WTiSSe2Te in P3m1
functional: SevenNet-l3i5 (machine-learned potential)
remark: doubtful: it includes the strain energy of another functional's geometry
E<sub>form</sub>: -0.70 eV per atom

rhombohedral Ge3 Se2 Sn2 Te3 in R-3m
functional: PET-OMat-S (machine-learned potential)
average volume per atom: 27.4 Å3/atom

trigonal Nb1 Se5 Te3 W3 in P3m1, +1.5% uniaxial strain along [0001]
functional: rVV10
calculated electronic band gap: 0.00 eV

tetragonal Cs3 Rb1 Se2 in P-4m2
functional: r2SCAN+rVV10
E<sub>form</sub>: -1.29 eV per atom